First-principles data

crystal & system & functional & remark & segregation energy at the most stable site, relative to a substitutional site in bulk WSi$_{2}$ (negative = favorable segregation) [eV] \\
\hline
W-site Ta at the symmetric tilt grain boundary with (112) boundary plane and [1$\bar{1}$0] tilt axis in C11b WSi$_{2}$ & A = 0.82 nm² per solute & PBEsol & not checked against measurements & -0.60 \\